Calculated properties

Calculations on a neutral aluminum vacancy (site 3 of 4) in In$_3$GaAl$_4$N$_8$ (space group Cm) (32-atom simulation cell, with respect to the elemental phases) with optPBE-vdW (remark: doubtful: it includes the strain energy of another functional's geometry) yield an energy of formation of 8.70 eV.